1. amorphous In-Ga-Zn-O (In:Ga:Zn = 10:1:1), Ga atom (neighbours O at 1.80, 1.87 and 1.90 Å; H at 1.59 Å; nearest metal In at 3.03 Å; 1.59 Å from the defect) at an O vacancy holding one H (charge -1; as H on metal; the missing O was bonded to 2 In and 1 Ga; nearest metals Ga at 2.0 Å, In at 2.7 Å, In at 3.0 Å, In at 3.1 Å and In at 3.4 Å): DFT (r2SCAN) (remark: not checked against measurements; a learned potential made the glass; it may ionize in a larger cell; metals trap two of the electrons, and in HSE06 such forms are almost never as stable as charge +1; includes a lasting rearrangement of the glass; without the cell's charged background, about 0.2 eV higher per unit of positive charge; with the core hole its sign may differ) initial-state chemical shift of the Ga 1s binding energy from its mean in the defect-free film 0.34 eV, initial-state Ga 1s core-level binding energy shift relative to the same atom in the defect-free structure 0.49 eV
2. gas-phase dissociative electron attachment e⁻ + AlMe2(GeH3) → AlMe2 + GeH3⁻: CCSD(T)//ωB97X-D3(BJ) (remark: not checked against measurements) reaction threshold energy from thermochemistry at 0 K 1.42 eV